| Formula | Space group | Method | Result |
|---|---|---|---|
| SrCaPt10 | Pmmm | r²SCAN | ε_2^inter(3 eV) 12; ε_2^inter(5 eV) 5.3 |
| PdAg₃Cl₇ | Cm, No. 8 | r2SCAN+rVV10 | average volume per atom 24 Å3/atom |
| WTlRbS₄ | P2₁/m, No. 11 | r2SCAN+rVV10 shifted to the HSE06 gap | threshold energy for direct absorption of 1 per micrometer 3.04 eV; calculated blueshift of the absorption onset from the bandgap 0.24 eV; threshold energy for direct absorption of 10 per micrometer 3.16 eV; direct absorption coefficient at 589 nm 0.00 per μm; ideal solar cell efficiency η (thickness L = 0.5 μm, direct absorption) 3.9 % |
| MnHgKBr₆ | P3̄1c, No. 163 | r2SCAN+U+rVV10 | formation energy per atom -1.0 eV/atom |
| A15 NiV₃ | - | r²SCAN | C11 394 GPa; C12 107 GPa; C44 84.9 GPa |
| C₄H₈Cl₂NpO₃ | C2/c, No. 15 | r2SCAN+rVV10 | effective mass of electrons 13.00 mₑ |
| SbSe | Imm2, No. 44 | r2SCAN+rVV10 | C11 95.8 GPa; C12 6.1 GPa; C13 37.7 GPa; C22 42.8 GPa; C23 1.6 GPa; C33 49.0 GPa |
| Ti₂ULi₂S₆ | C2/m, No. 12 | HSE | calculated bandgap energy 0.9 eV |